First-principles data

K2ZnZrSe4 (space group F-43m); PBE; formation energy: -0.84 eV per atom
tetragonal calcium titanate (space group I4/mcm); PBEsol (remark: doubtful: it includes the strain energy of another functional's geometry); formation energy: -3.25 eV per atom; vs experimental value: CaTiO3 (Pnma): formation enthalpy = -1660.6 kJ/mol (298 K)
Cu2GaAlO4 (space group C2/m); PBE; formation energy: -1.69 eV per atom
Gd2Ni7P4 (space group Pmn21); PBE+U; formation energy: -0.87 eV per atom
Ge11Si (space group Cm); PET-OMat-S (machine-learned potential); formation energy: 0.01 eV per atom
Ga2BiSe4 (space group P4/nnc); MS2 (remark: doubtful: it includes the strain energy of another functional's geometry); formation energy: -0.55 eV per atom
tungsten monosulfide (space group P-6m2); MS2; formation energy: 0.22 eV per atom
La2FeAlO6 (space group P4/mmm); PBEsol; formation energy: -2.96 eV per atom
ordered Cs0.75Rb1.25O (space group Cm), Cm ordering, 58% unlike pairs; r2SCAN (remark: doubtful: it includes the strain energy of another functional's geometry); formation energy: -1.08 eV per atom
Al2SeTe2 (space group R-3m); PBE+D3(BJ); formation energy: -0.43 eV per atom
ordered Sn0.125Si0.875C (space group R3m); PBEsol; formation energy: -0.07 eV per atom
hafnium germanate (space group P-4m2); r²SCAN+rVV10 (remark: doubtful: it includes the strain energy of another functional's geometry); formation energy: -2.68 eV per atom
ordered Hf0.6Ti0.4N (space group R-3m); revPBE (remark: doubtful: it includes the strain energy of another functional's geometry); formation energy: -1.53 eV per atom
Hf2TiC3 (space group P-3m1); PBEsol; formation energy: -0.96 eV per atom
Sb2AlP2As (space group P3m1); MACE-MPA-0+D3(BJ) (machine-learned potential) (remark: doubtful: it relaxed to a cell whose proportions differ from the given one's by over 8%); formation energy: 0.07 eV per atom
HfO2 (space group Pca21); rVV10; formation energy: -3.76 eV per atom; vs experimental value: HfO2 (phase not stated): formation enthalpy = -1145.5 kJ/mol
NbW3S2Se6 (space group Pm); PBE+D3(BJ); formation energy: -0.72 eV per atom
ordered Ga0.8Al0.2Sb (space group I-4m2); PBE; formation energy: -0.16 eV per atom
Ta3MoSe8, two-dimensional (2D) nanosheet; PBE (remark: doubtful: it includes the strain energy of another functional's geometry); formation energy: -0.72 eV per atom
A15 Ta3Au; SevenNet-0 (machine-learned potential); formation energy: -0.07 eV per atom
HfSi6C4Ge3 (space group R3m); PBE; formation energy: 0.09 eV per atom
Y3Sc2AlN6 (space group P3m1); PBEsol; formation energy: -1.75 eV per atom
HfSnO4 (space group R-3m); LAK (remark: doubtful: it includes the strain energy of another functional's geometry); formation energy: -2.77 eV per atom
BaMg2Al2 (space group Cm); revTPSS (remark: doubtful: it includes the strain energy of another functional's geometry); formation energy: -0.07 eV per atom
ordered InP0.5As0.5 (space group Pmn2_1); r2SCAN; formation energy: -0.38 eV per atom
BiPSTe2 (space group R3m); LDA; formation energy: -0.08 eV per atom
CsTlI2 (space group P-3m1); PBE; formation energy: -1.19 eV per atom
FeNiSiO4 (space group Pnma); PBE+U; formation energy: -2.23 eV per atom
KScNb2O6 (space group Amm2); PBE (remark: doubtful: it includes the strain energy of another functional's geometry); formation energy: -2.52 eV per atom
Ni4InGaSn2 (space group Pmmm); PBEsol; formation energy: -0.18 eV per atom
NaBe3MnF9 (space group P-6c2); PBE+U; formation energy: -3.37 eV per atom
α-quartz germanium dioxide; LDA; formation energy: -1.90 eV per atom; vs experimental value: formation enthalpy = -132.2 kcal/mol (hexagonal, 298 K)